Computed values

formula	space group	system	theory	on-site force constant of Ge (softest direction) [eV/Å²]	on-site force constant of Ge (intermediate direction) [eV/Å²]	on-site force constant of Ge (stiffest direction) [eV/Å²]
4H-silicon carbide	P6$_3$mc, #186	Ge$_\text{Si}$, 4H polytype, hexagonal (h) Si site, neutral	HSE	25.5	26.3	26.3